Calculated properties

Task: estimate the CCSD(T)//ωB97X-D3(BJ) result for the dissociative (e,2e) reaction of gas-phase CoCl2Br leading to neutral CoClBr and the Cl⁺ ion (remark: not checked against measurements; a large triples correction).
Answer: thermodynamic threshold (T = 0 K) 14.77 eV

Task: estimate the r2SCAN (VASP) result for Sc on Si's site at the coherent twin boundary on (111) in Si (Fd-3m) (charge -1, relative to its site in the bulk) (remark: not checked against measurements; a lower structure may be missing).
Answer: E_seg (hexagonal stacking, 1.2 Å from the fault midplane) -0.037 eV, E_seg (cubic stacking, 2.0 Å from the fault midplane) -0.137 eV, E_seg (cubic stacking, 4.3 Å from the fault midplane) 0.013 eV, E_seg (cubic stacking, 5.1 Å from the fault midplane) 0.018 eV and E_seg (cubic stacking, 7.5 Å from the fault midplane) 0.001 eV

Task: estimate the LDA result for wurtzite Al0.75Sc0.25N:Zn (18.8% of cation sites) with compensating N vacancies (6.25% of N sites) (relaxed lattice parameters and positions (zero stress), one Al27Sc12Zn9N45 SQS, no configurational averaging).
Answer: c-axis longitudinal acoustic velocity with piezoelectric stiffening 7.59 km s⁻¹

Task: estimate the RPBE on r2SCAN+rVV10 geometries result for a zero-bias MIM junction of FE Hf0.5Zr0.5O2(001) (Pca2_1) with Pt(111) on both sides (8 cation layers, ordered cation arrangement, fcc platinum pseudomorphic to the film, single ferroelectric domain, abrupt junctions, P relative to centrosymmetric cubic fluorite) (remark: the same calculation in HSE06 missed its lab check; the electrode is strained by up to 5.7%; an electrode reconstructed).
Answer: Φn (P pointing away from the interface) 2.51 eV, conduction-band offset from the electrode Fermi level (P toward the interface) 2.64 eV, depth of the valence-band maximum below the electrode Fermi level (P away from the interface) 1.63 eV and depth of the valence-band maximum below the electrode Fermi level (P toward the interface) 1.50 eV

Task: estimate the harmonic transition-state theory on rev-vdW-DF2 result for the reaction MoO2(acac)* → MoO(acac)* + O* on Mo(111) (acac: acetylacetonate) (remark: this method missed its lab check on barriers).
Answer: log10 of the forward rate coefficient in s⁻¹ at 200 °C 5.4, log10 of the forward rate coefficient in s⁻¹ at 300 °C 6.7, log10 of the forward rate coefficient in s⁻¹ at 400 °C 7.6 and log₁₀(k_−1/s⁻¹), reverse step, per site with θ = 1 for each reacting adsorbate, T = 300 °C 5.6

Task: estimate the RPA+rSE@PBEsol//r2SCAN+rVV10 result for adsorbed HF on a hydroxylated monoclinic HfO2(-111) slab with 2.3 terminal OH, 2.3 bridging OH and 2.3 H2O per square nanometre (molecularly adsorbed at 0.76 per nm²) (remark: not checked against measurements; at best metastable, as a reacted form is lower in r2SCAN+rVV10).
Answer: E_ads (negative for stable adsorption) -0.75 eV

Q: What does ωB97X-D3(BJ) give for gaseous Sn(allyl) (name: (allyl)tin)?
A: The Sn partial atomic charge (Hirshfeld) is 0.12 e, the sum of Hirshfeld atomic charges over the allyl ligand is -0.12 e, the spin population (Hirshfeld) of the tin atom is 0.84 and the Hirshfeld spin population on the allyl ligand is 0.16.

Q: What does DD-r2SCAN give for the (V_O + V_O) complex in bromellite (BeO) (ground-state configuration in each charge state) (remark: not checked against measurements)?
A: The relaxation volume in charge state 0 is -3.4 Å³, the strain derivative of the formation energy in charge state 0 under tensile biaxial strain in the (001) plane is 76 meV/% and the slope of defect formation energy vs. axial tensile strain, uniaxial stress in the [100] direction, q = 0 is 28 meV/%.

Task: estimate the HSE06-D3(BJ)//r2SCAN+rVV10 result for the reaction Zn* + 2 F* + 2 Ga(NMe2)3(g) → Zn vacancy + Zn(NMe2)2(g) + 2 GaF(NMe2)2(g) at a top Zn atom (originally bonded to 4 F and 1 O) on fluorinated wurtzite ZnO (10-10) surface with an F coverage of 11.9 nm⁻² (1.34 nm^2 surface supercell) (remark: r2SCAN+rVV10 missed its lab check on which materials etch; the last uptake includes an O atom's return to its site; the surface is metastable, as it has a lower form).
Answer: overall reaction energy per atom removed 2.41 eV

Q: What does rev-vdW-DF2 give for a single adatom of Nb on a one-layer-thick MoS2 sheet (remark: the same calculation in r2SCAN+rVV10 missed its lab check on barriers)?
A: The adatom migration barrier for hopping in the most favorable direction is 0.767 eV.

Task: estimate the HSE06 (relaxed in HSE06) result for two H atoms trapped in an O vacancy in low-density amorphous InGaZnO4 (ρ = 4.75 g/cm³) (mean across sites) (remark: a learned potential made the glass; not checked against measurements).
Answer: minimum one-step diffusion barrier for H hopping between metal neighbors in the 0 charge state 0.67 eV

Task: estimate the RPBE ΔSCF on r2SCAN+rVV10 geometries result for a C atom (bonded to 2 N, and to 3 W of the surface) of intact adsorbed 1,3-dimethylimidazol-2-ylidene on W(110) (clean surface) (surface coverage 0.88 nm⁻²) (remark: its lab check passed, but had no case like this).
Answer: C 1s binding energy (referenced to the Fermi level, calibrated to one measured line) 284.96 eV

Task: estimate the r²SCAN result for B-doped wurtzite AlN with B on 12.5% of cation sites (relaxed lattice parameters and positions (zero stress), one Al42B6N48 SQS, no configurational averaging).
Answer: c-axis longitudinal acoustic velocity with piezoelectric stiffening 11.28 km s⁻¹

Q: What does r2SCAN+rVV10 give for the reaction Si-CH3 + H2 → Si-H + CH4 of one molecule with one Si-CH3 bond in amorphous Si36N22C28H54 (SiCN:H, [H] = 39 at.%) (for cleavage of one typical 1.87 Å bond between the attacked Si center with 1 H and 3 C ligands and a leaving C connected to 3 H and 1 Si at 105, 113 and 114 degrees to that bond) (remark: barely checked against measurements; the glass is a bond-switching model; other bonds change too; probably about 0.2 eV too low, to judge by coupled cluster on molecules)?
A: The energy of the transition state with respect to the separated reactants (free molecule and glass) is 2.70 eV and the energy barrier relative to the most stable pre-reaction complex at the bond is 2.83 eV.

Task: estimate the r²SCAN result for O on P's site in zinc-blende AlP (F-43m).
Answer: N_unpaired (q = +1) 0.0, N_unpaired (q = 0) 1 and N_unpaired (q = -1) 0.0

Task: estimate the B3LYP-D4/C-PCM with no outer waters result for Ce(C2H4O2)(OH)(H2O)7³⁺ (aq) (capped square antiprismatic, singlet, ligand bound by 1 carboxyl O, protonated at carboxyl O; ligand, in any protonation state: acetate).
Answer: d(Ce–O_carboxyl) 2.453 Å, bond length R(Ce–OH) 2.055 Å, shortest Ce–Ow bond distance 2.496 Å and longest Ce–O(H2O) bond 2.564 Å

Q: What does r²SCAN give for a Si dangling bond (backed by three Si, a model of the Pb1 centre) with added OH near the interface of Si4O5N2 on Si(001) (1.1 Å into the Si from interface 2) (remark: one site in one model; this method missed its lab check)?
A: The O-H bond distance, charge state 0 is 0.970 Å, the harmonic O-H bond-stretching frequency, q = 0 is 3551 cm⁻¹, the anharmonic O–H stretching frequency, charge state 0 is 3289 cm⁻¹, the harmonic ν(O-D) at q = 0 is 2585 cm⁻¹ and the anharmonic fundamental O–²H stretch wavenumber, charge state 0 is 2446 cm⁻¹.

Q: What does PBE0-D3(BJ)//ωB97X-D3(BJ) give for the ligand-exchange pathway from RhCl3 + Al(C2H5)3 to Rh(C2H5)Cl2 + Al(C2H5)2Cl in the gas phase (remark: not checked against measurements; a ground state's spin is unsure)?
A: The enthalpy of reaction at 298 K is -200.8 kJ mol⁻¹.

Task: estimate the RPBE result for Si3N4 (P6_3/m) (isostructural with β-Si3N4, under isotropic in-plane tensile strain parallel to (0001), unconstrained in the perpendicular direction).
Answer: mean in-plane Cauchy stress at a biaxial strain of 12% 38.6 GPa and mean in-plane Cauchy stress at a biaxial strain of 14% 37.2 GPa

Task: estimate the RPBE result for GaAs (F-43m) (in compression along [111], other stresses relaxed).
Answer: true compressive stress at 12% compression 13.9 GPa, true compressive stress at 14% compression 15.8 GPa, true compressive stress at 16% compression 17.6 GPa and true compressive stress at 18% compression 18.7 GPa

Q: What does PBEsol give for polar orthorhombic (Pca21) ZrO2 with La on 6.25% of the cation sites and Nb on 6.25% of the cation sites (stress-free, one quasi-random Zr28La2Nb2O64 cell, uniform polarization reversal with the polar and spacer layers swapping roles) (remark: not checked against measurements)?
A: The ΔEsw (switching barrier) is 26.4 meV per formula unit, the relative energy of the reversed state (initial state = 0, dopants not redistributed) is -2.6 meV per formula unit and the Psp (half the switching charge along c) is 52.3 μC cm⁻².

Task: estimate the r2SCAN+rVV10 result for P42/nmc tetragonal Hf0.5Zr0.5O2, Al on 6.25% of cation sites, compensating O vacancies on 1.56% of O sites (in-plane lattice fixed to the polar phase's (111) plane at 0% biaxial strain, most stable orientation of this phase, one Hf15Zr15Al2O63 special quasirandom structure) (remark: this method missed its lab check; the tetragonal cell is distorted, and is tetragonal only on average; functionals disagree widely).
Answer: mean static dielectric constant at fixed strain 46.8, clamped out-of-plane static dielectric constant, with the fourfold axis tilted about 55° from the normal 34.9, lowest eigenvalue of the clamped static dielectric tensor 18.8, middle principal static relative permittivity at fixed strain 39.9 and largest principal static dielectric constant at fixed strain 81.8

Q: What does r2SCAN + Boltzmann transport with a constant relaxation time give for lithium tantalum nitride (Li2Ta3N5) (C2/m) (r2SCAN-relaxed structure, b < c < a) (remark: this method missed its lab check on Hall coefficients for a constant mean free path; so anisotropic that a polycrystal's value can lie far from the mean)?
A: The low-field ordinary Hall constant at 295 K, averaged over field directions (positive if hole-like) is -3.06 ×10⁻¹⁰ m³/C.

Task: estimate the r²SCAN result for a Ga atom (bonded to 4 O at 1.83 to 1.86 Å) (the higher in coupling of 2 such) in amorphous In-Ga-Zn oxide (In:Ga:Zn = 1:3:2) (defect-free, quenched sample 2) (remark: such values missed their lab check; a learned potential made the glass).
Answer: ⁷¹Ga quadrupole coupling C_Q (eQV_zz/h) 19.5 MHz and η (EFG) 0.19

Q: What does optB88-vdW on rev-vdW-DF2 geometries give for an ordered monolayer of the alcohol C10H5F17O (R-OH → RO* + H*, R = 1H,1H,2H,2H-perfluorodecyl, H* on a surface anion) on α-Al2O3 (surface orientation (0001), no adsorbates) (packing density 2.56 molecules/nm², 1 per supercell) (remark: not checked against measurements)?
A: The energy of reaction per attached molecule starting from the unfunctionalised substrate and the gas (negative if downhill) is -3.15 eV.

Q: What does PBE0-D3(BJ)//ωB97X-D3(BJ) give for gaseous BCl(OH2) (name: aquachloroboron) (remark: not checked against measurements; the ion is at best metastable)?
A: The adiabatic EA is 0.58 eV and the first VDE of the corresponding monoanion is 0.88 eV.

Q: What does LAK on r2SCAN geometries give for an In atom (bonded to 5 O; to 6 O without the defect; 2.35 Å from the defect) at an O vacancy (charge +2; the missing O was bonded to 3 In and 1 Zn; nearest metals In at 2.3 Å, Zn at 2.5 Å, In at 2.7 Å, In at 3.2 Å and In at 3.3 Å) in a-In-Zn-O (cation ratio In:Zn = 1:2) (remark: such values missed their lab check, which had only other elements; a learned potential made the glass)?
A: The ¹¹⁵In NMR quadrupolar coupling parameter C_Q is -252 MHz.

Task: estimate the r2SCAN + Kubo-Greenwood on PBEsol geometries result for a random distribution of interstitial hydrogen in Al3Sc intermetallic (Pm-3m) (5.8 for every 100 sites of the host lattice, starting from the site picked by a DFT search, stationary atoms, mean over transport directions) (remark: not checked against measurements; the extrapolation to zero broadening is over 20% unsure; the interstitials may not be on their most stable site; another site could change it twofold or more).
Answer: residual resistivity ρ0 10.4 μΩ-cm and specific residual resistivity of the defects ρ0/c 1.8 μΩ cm per % of sites

Task: estimate the r²SCAN result for NiAl(110) surface (CsCl prototype) with one hydrogen adatom per simulation cell (surface area per cell: 93 Å²).
Answer: mean Ni–H bond distance across the interface between added atoms and substrate 1.68 Å

Q: What does r2SCAN+rVV10//rev-vdW-DF2 give for the reaction Ti(CH3CH(CH3)O)* + H* → Ti* + CH3CH(CH3)OH* on Si-terminated C49-TiSi2(021) (axes a < c < b) (remark: the same calculation in rev-vdW-DF2 missed its lab check; only an estimate, as no saddle converged)?
A: The ΔE‡ from the separately adsorbed reactants is 2.34 eV.

Task: estimate the r2SCAN+rVV10 result for monoclinic Hf0.5Zr0.5O2 of space group P21/c doped with Y at a 6.25% cation-site fraction and F at a 3.12% anion-site fraction (relaxed lattice parameters and positions (zero stress), one Hf15Zr15Y2O62F2 SQS, no configurational averaging).
Answer: Bader charge of Y (average) 2.25 e, Bader charge of Hf (average) 2.72 e, Bader charge of Zr (average) 2.69 e, Bader charge of O (average) -1.35 e and Bader charge of F (average) -0.81 e

Q: What does PW6B95-D3(BJ)//ωB97X-D3(BJ) give for the gas-phase reaction Ru(dmbd)(CO)2 + Si(OH)(NH2)3 → RuH(OSi(NH2)3)(dmbd)(CO)2 (second reactant: a molecular model of a silanol on nitride; surface modeled: silicon nitride; dmbd: 2,3-dimethylbutadiene) (remark: not checked against measurements; the new group bends back onto the metal, which a surface may not allow; the path may end in a higher isomer of the product)?
A: The enthalpy of reaction at 298 K is -24.6 kJ mol⁻¹.